Calculated properties

Within PBE, Ti in I4/mmm is found to have an average DOS within approximately ±0.2 eV of the Fermi level of 2.030 states/eV per atom and a ⟨v_F⟩ of 3.036 10⁵ m/s.
rhombohedral Fe-Co-Pd compound Fe2Co3Pd3 in R-3m (constrained to the Fe2Co3Ni3 lattice) was studied in PW91, where its average DOS within approximately ±0.2 eV of the Fermi level equals 0.895 states/eV per atom, its spin polarisation of the electronic states near the Fermi level equals -63.82 % and its largest atomic spin magnetic moment equals 2.778 μB.
Within PBEsol, a 2D sheet of Nb2SeTe3 (uniaxial ε = +1.6% along the shortest lattice translation) is found to have an average DOS within approximately ±0.2 eV of the Fermi level of 0.895 states/eV per atom, an E_strained − E_unstrained of 0.967 meV/atom and a uniaxial membrane stress (negative in compression) of 0.800 N/m.
Within PBEsol, cubic Ag-Cu-Sn compound AgCu2Sn in F-43m (at a pressure of 8 GPa) is found to have an average DOS within approximately ±0.2 eV of the Fermi level of 0.205 states/eV per atom and a ⟨v_F⟩ of 12.86 10⁵ m/s.
HfZrN2 in P4/mmm (+2% uniaxial strain along [100]) was studied in rev-vdW-DF2, where its average DOS within approximately ±0.2 eV of the Fermi level equals 0.310 states/eV per atom, its ⟨v_F⟩ equals 10.05 10⁵ m/s, its E_strained − E_unstrained equals 4.939 meV/atom and its σ (uniaxial, tension positive) equals 6.658 GPa.
trigonal Mo-Rh-Co compound MoRhCo2 in P3m1 was studied in PBEsol, where its average DOS within approximately ±0.2 eV of the Fermi level equals 1.153 states/eV per atom, its ⟨v_F⟩ equals 3.123 10⁵ m/s, its spin polarisation of the electronic states near the Fermi level equals -19.15 %, its largest atomic spin magnetic moment equals 1.639 μB, its free-carrier plasma energy averaged over all directions equals 5.636 eV and its ħω_p,ab equals 6.040 eV.
LiVNBr in P-6m2 (at 2 GPa) was studied in LDA, where its average DOS within approximately ±0.2 eV of the Fermi level equals 0.529 states/eV per atom, its spin polarisation of the electronic states near the Fermi level equals -16.38 % and its largest atomic spin magnetic moment equals 0.715 μB.
Within PBE, tetragonal lead titanium niobium oxide Pb2TiNbO6 in P4/mmm (at a pressure of 2.5 GPa) is found to have an average DOS within approximately ±0.2 eV of the Fermi level of 0.235 states/eV per atom.
rhombohedral Hf2Ti3CN4 in R-3m was studied in LDA, where its average DOS within approximately ±0.2 eV of the Fermi level equals 0.373 states/eV per atom.
Within PBE+D3, antifluorite dimagnesium plumbide (remark: doubtful) is found to have an average DOS within approximately ±0.2 eV of the Fermi level of 0.102 states/eV per atom.
rhombohedral Al4NPSb2 in R3m (at a pressure of 1 GPa) was studied in PBEsol, where its average DOS within approximately ±0.2 eV of the Fermi level equals 0.204 states/eV per atom.
Within PBEsol, CaScGa8 in C2/m (remark: doubtful) is found to have an average DOS within approximately ±0.2 eV of the Fermi level of 0.408 states/eV per atom.
tetragonal Sc2PCl3 in P4/mmm (under uniaxial strain of -1.5% in the [110] direction) was studied in PBEsol, where its average DOS within approximately ±0.2 eV of the Fermi level equals 0.313 states/eV per atom, its E_strained − E_unstrained equals 1.724 meV/atom and its σ (uniaxial, tension positive) equals -1.579 GPa.
tetragonal CuO4I in I-42m was studied in revPBE+D3(BJ) (remark: doubtful), where its average DOS within approximately ±0.2 eV of the Fermi level equals 0.255 states/eV per atom.
Within WC, wolfram (W) is found to have an average DOS within approximately ±0.2 eV of the Fermi level of 0.464 states/eV per atom, a ⟨v_F⟩ of 8.202 10⁵ m/s, a Voigt–Reuss–Hill shear modulus of 155.6 GPa, a Hill-averaged Young's modulus of 401.9 GPa, an elastic stiffness c11 of 541.5 GPa and an elastic stiffness c12 of 211.3 GPa. As measured, W (Im-3m) has a shear modulus of 150 GPa (soft), a Young's modulus of 400 GPa (bulk), a C11 of 512.6 GPa (single crystal, 293 K, ultrasonic) and a C12 of 198 GPa (bcc, single crystal, 298 K).
tetragonal silver indium sulfide AgIn2S4 in I4/mmm was studied in PBE+D3, where its average DOS within approximately ±0.2 eV of the Fermi level equals 0.755 states/eV per atom.
rhombohedral Ru-Ir compound RuIr in R-3m was studied in PBEsol, where its average DOS within approximately ±0.2 eV of the Fermi level equals 0.887 states/eV per atom, its ⟨v_F⟩ equals 7.055 10⁵ m/s, its free-carrier plasma energy averaged over all directions equals 9.883 eV, its ħω_p,ab equals 10.05 eV, its ω_p ∥ c equals 9.529 eV and its (ρλ)_avg over directions equals 4.045 10⁻¹⁶ Ω m².
Within PBEsol, bcc elemental magnesium is found to have an average DOS within approximately ±0.2 eV of the Fermi level of 0.424 states/eV per atom and a relative energy vs. the R-3m polymorph of 25.23 meV/atom.
Within PBEsol, monoclinic tin germanide Sn2Ge3 in Cm ((001)-plane biaxial strain: +2.25%) is found to have an average DOS within approximately ±0.2 eV of the Fermi level of 0.070 states/eV per atom, an E_strained − E_unstrained of 8.128 meV/atom and a ⟨σ_∥⟩ (tension positive) of 2.123 GPa.
hexagonal ReSSe in P-6m2 was studied in PBE, where its average DOS within approximately ±0.2 eV of the Fermi level equals 0.823 states/eV per atom.
CuSnO2 in P4mm was studied in PBE+D3(BJ), where its average DOS within approximately ±0.2 eV of the Fermi level equals 0.432 states/eV per atom and its ⟨v_F⟩ equals 3.308 10⁵ m/s.
L21 Co2FeAl (under uniaxial strain of +1% in the [001] direction) was studied in vdW-DF-cx (remark: doubtful), where its average DOS within approximately ±0.2 eV of the Fermi level equals 0.276 states/eV per atom and its spin polarisation of the electronic states near the Fermi level equals 60.14 %.
LaTiFe4Si4 in C2/m was studied in PBEsol, where its average DOS within approximately ±0.2 eV of the Fermi level equals 0.947 states/eV per atom, its spin polarisation of the electronic states near the Fermi level equals -11.35 % and its largest atomic spin magnetic moment equals 0.120 μB.
rhombohedral bismuth titanium oxide BiTiO3 in R-3c was studied in MS2, where its average DOS within approximately ±0.2 eV of the Fermi level equals 0.392 states/eV per atom.